r²SCAN+rVV10 predicts that RuO4 adsorbed on a full inhibitor layer of ethanol (bound by EtOH → C2H5O* + ½ H2; 5.7 per nm²) on clean Ru(0001) (in-plane cell area 1.57 nm²) (remark: the adsorbed precursor is ionized, so this holds only at about one per cell) has a nearest-neighbor distance from the molecule's O to inhibitor H of 2.16 Å, a vertical position of the precursor's Ru atom relative to the topmost non-hydrogen atom of the unperturbed layer, positive above of 1.3 Å and a net Bader charge of the adsorbed molecule of -0.64 e.
r²SCAN+rVV10 predicts that RuO4 adsorbed on a full inhibitor layer of octylphosphonic acid (bound by OctPO3H2 → PC8H18O3* + ½ H2; 5.0 per nm²), less one molecule per cell, on clean TiN(100) (in-plane cell area 1.78 nm²) (remark: its electronic state is in doubt) has a nearest-neighbor distance from the molecule's O to inhibitor H of 1.52 Å, a d(O_ads–Ti_surf), shortest of 1.77 Å, a vertical position of the precursor's Ru atom relative to the topmost non-hydrogen atom of the unperturbed layer, positive above of -9.0 Å and a net Bader charge of the adsorbed molecule of -1.70 e.